{"formula": "a-SiO2 surface at a coverage of 4.1 OH/nm²", "case": "band of the antisymmetric Si-O stretch of O bonded to two Si (one mode per cell) at the reacting site before the step O-H* + O-SiMe2(NMe2)* → (O)2SiMe2* + HNMe2 (earlier: SiMe2(NMe2)2 binds at O-H and loses NMe2 as HNMe2), 1.5 nm² cell", "xc": "rev-vdW-DF2", "remark": "one small patch, and a learned potential made the glass", "mean length of the stretching bonds [Å]": 1.652}